Simulation summary

When the neutral Zn vacancy (site 4 of 4) in CdZn2S3 in Cm (supercell size: 36 atoms, reference: pure elements) is calculated with r²SCAN+D3(BJ), the formation energy is 4.52 eV. When the (10-10) surface of Ti2AlN in P63/mmc (7.7 Å film) is calculated with DFT-LDA, the work function is 3.91 eV. We ran MACE-MPA-0+D3(BJ) (machine-learned potential) on Ga12Sn3Sb6Te2S in Fmm2 and found that its shear modulus (Hill average) is 18.85 GPa, its Young's modulus (Hill average) is 50.14 GPa, its highest zone-centre vibration of the computed cell is 229.8 cm⁻¹, its energy of mixing from Ga4SnSb2Te and Ga4SnSb2S in the Fmm2 structure is 2.123 meV/atom, its Poisson's ratio (Hill average) is 0.330 and its longitudinal speed of sound in a polycrystal is 3.705 km/s. When Cd substituting for Ga in GaAlP2 in R-3m (1 in 8) is calculated with r2SCAN meta-GGA, the lattice constant a is 3.858 Å, the lattice constant c is 39.17 Å, the mean distance from the doped site to its 4 nearest neighbours is 2.513 Å and the change in volume per atom is 1.291 %. We ran mBEEF on In3Al2As3Sb2 in Imm2 and found that its hole mass (harmonic mean over directions) is 0.122 m_e. We ran GGA-PBEsol on Mg on the Na site (12-fold site) in Na2Ge3P3 in P-1 (substitution level 1/8) and found that its substitution energy is 1.05 eV. When NbW6Al in C2/m is calculated with HISS, the computed band gap is 0.00 eV. We ran GGA-PBEsol on the (110) face of Ti2VSn in P4/mmm (9.3 Å thin film) and found that its work function is 4.54 eV. We ran HSE06 hybrid DFT on NaTiAlTaO6 in R3 and found that its magnetic moment is 0.10 μB per atom. When ordered Sc0.75Al0.25N in P-43m is calculated with PET-OMat-S (machine-learned potential), the volume is 13.6 Å³ per atom. We ran HSE06+D3 on a two-dimensional structure of CdI2 in P-3m1 (1L) and found that its computed band gap is 3.48 eV. Measurements on bulk CdI2 (phase not stated) find a band gap of 3.5 eV. When the neutral As self-interstitial in ordered In0.2Ga0.8As0.2Sb0.8 in Cm (supercell size: 30 atoms, reference: pure elements) is calculated with r2SCAN meta-GGA, the formation energy is 2.84 eV. We ran GGA-PBEsol on Sr3PbBa2B2N6 in I4mm and found that its median energy of the optical transitions is 4.051 eV and its energy of mixing from Sr2BaBN3 and Pb2BaBN3 in the P4/mmm structure is -35.10 meV/atom. We ran HSE06 hybrid DFT on ordered Ga0.8Al0.2P0.6As0.4 in R3m and found that its computed band gap is 2.02 eV. We ran GGA-PBEsol on Al on the Ga site in Y2IrGa3 in P63/mmc (substitution level 1/18) and found that its substitution energy is -0.02 eV. We ran HSE06 hybrid DFT on Hf2W2C3Si in P63/mmc and found that its density of states within about 0.4 eV of the Fermi level is 0.286 states/eV per atom, its shear modulus (Hill average) is 161.1 GPa, its Young's modulus (Hill average) is 398.7 GPa, its elastic constant C11 is 453.5 GPa, its elastic constant C12 is 148.3 GPa and its elastic constant C13 is 163.8 GPa. We ran GGA-PBEsol on Y on the Pu site in PuH3 in P-3m1 (substitution level 1/12) and found that its lattice constant a is 3.638 Å, its lattice constant c is 6.514 Å, its mean distance from the doped site to its 11 nearest neighbours is 2.272 Å and its change in volume per atom is -1.195 %. We ran AM05 on the (101) surface of LaZnPO in P4/nmm (7.3 Å film) and found that its ionization energy is 2.85 eV. We ran GGA-PBEsol on CsAgF3 in Cmmm and found that its density of states within about 0.4 eV of the Fermi level is 0.263 states/eV per atom. When Mg2Cd3S3Se2 in Imm2 is calculated with HSE06 hybrid DFT, the volume is 25.7 Å³ per atom. We ran PBEsol+DMFT on SrFeB in P4/nmm and found that its largest lasting moment of a d shell in the paramagnet is 0.580 μB, its largest instantaneous moment of a d shell is 1.749 μB and its mass enhancement of the quasiparticles is 1.667. When the (010) surface of FeCoPt2 in Cm (6.7 Å film) is calculated with GGA-PBEsol, the mean distance to the nearest neighbour is 2.452 Å, the distance between the film's outermost nuclei is 5.237 Å and the shortest distance between two atoms is 2.350 Å. When CdHg6SeTe4S2 in Cm is calculated with r2SCAN meta-GGA, the bulk modulus is 45 GPa. We ran WC on the (100) face of BaAg4Sb2 in P42/mnm (12.7 Å thin film) and found that its density of states within about 0.2 eV of the Fermi level is 0.284 states/eV per atom.